r²SCAN predicts that rhombohedral K₂RuW₃O₁₂ [R3̄m] has an average electron effective mass of 1.90 m₀.

r²SCAN gives orthorhombic Ba₃Ga₂N₄ [Pnna] an average electron effective mass of 0.42 m₀.

r²SCAN predicts that rhombohedral Na₄Sc₃VSe₈ [R3̄m] has an average electron effective mass of 3.60 m₀.

r2SCAN+rVV10 predicts that KTlReBr6 [P-31c] has an average electron effective mass of 7.30 m₀.

r2SCAN+rVV10 gives triclinic C₃₁H₁₆BF₁₃N₂ [P1] an average electron effective mass of 11.00 m₀.

r²SCAN predicts that Sr3MgGeN4 [Pnna] has an average electron effective mass of 0.32 m₀.

r2SCAN+rVV10 gives tetragonal Mg₂AuInSe₄ [I4̄2m] an average electron effective mass of 0.14 m₀.

r2SCAN+rVV10 gives tetragonal CsHF [I4/mmm] an average electron effective mass of 0.80 m₀.

r²SCAN gives GdBi2O4Br [P4/mmm] an average electron effective mass of 0.28 m₀.

r2SCAN+rVV10 gives triclinic C₂₂H₂₄Er₂O₁₆ [P1̄] an average electron effective mass of 26.00 m₀.

r2SCAN+rVV10 predicts that BiCuO2 [P21/m] has an average electron effective mass of 0.44 m₀.

r2SCAN+rVV10 gives rhombohedral HgP [R3̄m] an average electron effective mass of 0.12 m₀.